Simulation summary

Compound, Space group, Functional, Remark, "E_mix (ref. Na3TlI4 and Li3TlI4, both Cmmm) [meV/atom]"
Na2LiTlI4, Cmmm, DFT (r2SCAN), doubtful: the cell and its end members may not have kept one structure, -9.648
NaLi2TlI4, Cmmm, DFT (LDA), doubtful: the cell and its end members may not have kept one structure, 32.42